Computed values

## Co4VZrSi4 (C2/m), using the Co4HfZrSi4 cell parameters
DFT-PBE results
net magnetization: 0.2 μ_B/atom